First-principles data

CaAg$_2$C$_2$O$_6$ in P$\bar{3}$, #147 / r2SCAN+rVV10 (remark: has imaginary modes; without LO-TO splitting) / highest-frequency Γ mode without LO–TO splitting 1403 cm-1
Ta2PdSe2S4 in C2/m / r2SCAN + spin-orbit coupling (remark: The undoped crystal's own electrons and holes change the coefficient by 10 μV/K or more up to 10²⁰ per cm³ at 300 K, up to 10²⁰ at 600 K and up to 10²¹ at 900 K, and the second set's often at heavier doping and lower temperature too. Those values, of which some even have their sign reversed, hang on the overlap, and on giving electrons and holes the same relaxation time. r2SCAN can close a real gap. HSE06 gives these bands no gap) / thermopower S at 300 K (undoped, direction of third-highest electrical conductivity) -43 μV/K / thermopower S at 600 K (undoped, direction of third-highest electrical conductivity) -74 μV/K / thermopower S at 900 K (undoped, direction of third-highest electrical conductivity) -93 μV/K
ZrCu$_2$S$_3$ in C2/m, #12 / r²SCAN / ΔE$_f$ -1.03 eV atom⁻¹
Bi$_2$OF$_4$ in C2/c, #15, positive charge carriers (holes) / HSE06 + spin-orbit coupling / Seebeck coefficient (1e+18 cm⁻³ doping, 300 K) 712 μV/K / Seebeck coefficient (1e+19 cm⁻³ doping, 300 K) 514 μV/K / Seebeck coefficient (1e+20 cm⁻³ doping, 300 K) 316 μV/K / Seebeck coefficient (1e+21 cm⁻³ doping, 300 K) 125 μV/K
CaMgP2O7 in P-1 / r²SCAN / percent expansion of the a axis for 1% volume expansion 0.20 / percentage b-axis strain at 1% volumetric strain 0.15 / per cent change in c-axis length for a unit-cell volume change of 1 per cent 0.69
Mn$_2$SrP$_2$ in I4/mmm, #139, 300 K / r²SCAN / median mean free path of heat-carrying phonons 17 nm / median group velocity of heat-carrying phonons 2.5 km s⁻¹ / τ$_{median}$ of heat-conducting phonons 7.0 ps
ottemannite Sn$_2$S$_3$ / r2SCAN + spin-orbit coupling (remark: The undoped crystal's own electrons and holes change the coefficient by 10 μV/K or more up to 10¹⁹ per cm³ at 900 K, and the second set's often at heavier doping and lower temperature too. Those values hang on the gap, and on giving electrons and holes the same relaxation time. r2SCAN usually makes a gap too narrow. HSE06 gives these bands a gap of 1.24 eV) / intrinsic electrical conductivity divided by the relaxation time at 600 K 0.0040 ×10¹⁸ per Ω m s / intrinsic electrical conductivity divided by the relaxation time at 900 K 0.098 ×10¹⁸ per Ω m s
SrCaFeP$_2$O$_8$ in P$\bar{1}$, #2 / r2SCAN+U / rms vibrational amplitude of O in the a direction at 298 K 0.103 Å / u$_{rms}$(O) along b at 298 K 0.099 Å / root mean square atomic displacement (O, ∥ c, 298 K) 0.098 Å
TiCr$_2$O$_4$ in I4$_1$/amd, #141, 300 K / r2SCAN+U / κ$_L$ along a in a single 100 nm grain 9.0 W/m-K / intragrain lattice thermal conductivity along b for a grain size of 100 nm 9.0 W/m-K / phonon thermal conductivity in the c direction inside one 100 nm grain 1.2 W/m-K
indium beta-alumina (Al$_{11}$InO$_{17}$), 300 K / r²SCAN / frequency below which phonons contribute 50% of κ$_L$ in 100 nm grains 160 cm-1 / frequency below which phonons contribute 90% of κ$_L$ in 100 nm grains 353 cm-1
SnP$_2$O$_6$F$_2$ in P$\bar{3}$, #147, 300 K / r2SCAN+rVV10 / phonon frequency below which 50% of the heat is carried 56 cm-1 / phonon frequency below which 90% of the heat is carried 133 cm-1
ZrHf$_3$O$_8$ in P1, #1 / r²SCAN (remark: signs depend on the cell's orientation) / piezoelectric stress coefficient e$_{11}$ -0.02 C m⁻² / piezoelectric stress coefficient e$_{12}$ -0.03 C m⁻² / piezoelectric stress coefficient e$_{13}$ 0.07 C m⁻² / piezoelectric stress coefficient e$_{14}$ 0.01 C m⁻² / piezoelectric stress coefficient e$_{15}$ -0.01 C m⁻² / piezoelectric stress coefficient e$_{16}$ 0.66 C m⁻²
GaTe in R3m, #160, n-type carriers / HSE06 + spin-orbit coupling / Seebeck coefficient (1e+18 cm⁻³ doping, 600 K) -526 μV/K / Seebeck coefficient (1e+19 cm⁻³ doping, 600 K) -330 μV/K / Seebeck coefficient (1e+20 cm⁻³ doping, 600 K) -151 μV/K / Seebeck coefficient (1e+21 cm⁻³ doping, 600 K) -58 μV/K
V$_4$Zr$_9$S in Cmcm, #63, S 2p core-level photoemission, reference: 2H-TaS2, in space group 194 / r²SCAN / electron binding energy with the Fermi level taken as zero 163.05 eV / BE shift 2.24 eV / initial-state CLS 2.08 eV / relaxation contribution to the binding energy shift 0.17 eV
C$_4$H$_{14}$MnN$_8$O$_6$ in P$\bar{1}$, #2 / r2SCAN+rVV10 / magnetic moment 0.15 Bohr magnetons per atom
HfSb in P2$_1$3, #198 / r²SCAN / transition temperature T$_c$ calculated with μ* set to 0.10 0.00 K / transition temperature T$_c$ calculated with μ* set to 0.16 0.00 K
Ag$_2$GeTe$_3$ in Cc, #9, positive charge carriers (holes) / r2SCAN + spin-orbit coupling (remark: The undoped crystal's own electrons and holes change the coefficient by 10 μV/K or more up to 10¹⁹ per cm³ at 300 K, up to 10¹⁹ at 600 K and up to 10²⁰ at 900 K, and the second set's often at heavier doping and lower temperature too. Those values, of which some even have their sign reversed, hang on the gap, and on giving electrons and holes the same relaxation time. r2SCAN usually makes a gap too narrow. HSE06 gives these bands a gap of 0.27 eV) / maximum S²σ/τ at 300 K for abs(S) ≥ 100 μV/K 5.5 ×10¹⁰ W/(m K² s)
BeZnS$_2$ in I$\bar{4}$2d, #122 / r²SCAN / average on-site IFC (Zn) 121 N/m / average on-site IFC (Be) 133 N/m / average on-site IFC (S) 177 N/m
SnZnCu$_2$S$_4$ in I$\bar{4}$, #82 / r²SCAN / vibrational Helmholtz energy A$_{vib}$ at 50 K 36 meV atom⁻¹ / vibrational Helmholtz energy A$_{vib}$ at 100 K 32 meV atom⁻¹ / vibrational Helmholtz energy A$_{vib}$ at 200 K 14 meV atom⁻¹ / vibrational Helmholtz energy A$_{vib}$ at 298 K -14 meV atom⁻¹ / vibrational Helmholtz energy A$_{vib}$ at 600 K -141 meV atom⁻¹ / vibrational Helmholtz energy A$_{vib}$ at 1000 K -370 meV atom⁻¹
Sr$_2$SiTe$_2$Se$_2$ in P2$_1$/m, #11 / r2SCAN+rVV10 / rms vibrational amplitude of Sr in the a direction at 298 K 0.128 Å / u$_{rms}$(Sr) along b at 298 K 0.148 Å / root mean square atomic displacement (Sr, ∥ c, 298 K) 0.107 Å / rms vibrational amplitude of Si in the a direction at 298 K 0.104 Å / u$_{rms}$(Si) along b at 298 K 0.105 Å / root mean square atomic displacement (Si, ∥ c, 298 K) 0.106 Å
HgCu$_2$GeTe$_3$S in Cm, #8, n-type carriers / r2SCAN + spin-orbit coupling (remark: The undoped crystal's own electrons and holes change the coefficient by 10 μV/K or more up to 10¹⁹ per cm³ at 300 K, up to 10¹⁹ at 600 K and up to 10²⁰ at 900 K, and the second set's often at heavier doping and lower temperature too. Those values, of which some even have their sign reversed, hang on the overlap, and on giving electrons and holes the same relaxation time. r2SCAN can close a real gap. HSE06 gives these bands a gap of 0.27 eV) / peak thermoelectric power factor per relaxation time at 300 K 2.7 ×10¹⁰ W/(m K² s) / peak thermoelectric power factor per relaxation time at 600 K 9.6 ×10¹⁰ W/(m K² s) / peak thermoelectric power factor per relaxation time at 900 K 18 ×10¹⁰ W/(m K² s)
SmSI-type HfNCl / r2SCAN+rVV10 and r2SCAN / strongest IR peak position 549 cm-1 / I$_{IR}$ of the strongest band 2034 km/mol / total integrated IR intensity 2486 km/mol / highest polar LO phonon frequency 706 cm-1
SrY2S4 in Pnma, holes / r2SCAN + spin-orbit coupling / peak thermoelectric power factor per relaxation time at 300 K 5.0 ×10¹⁰ W/(m K² s) / peak thermoelectric power factor per relaxation time at 600 K 13 ×10¹⁰ W/(m K² s) / peak thermoelectric power factor per relaxation time at 900 K 21 ×10¹⁰ W/(m K² s)
GaPO$_3$Se in P1, #1 / r²SCAN / refractive index n for polarisation along θ = 82° from z, φ = −85° from x 1.668 / refractive index n for polarisation along θ = 86° from z, φ = −176° from x 1.740 / refractive index n for polarisation along θ = 9° from z, φ = 69° from x 1.952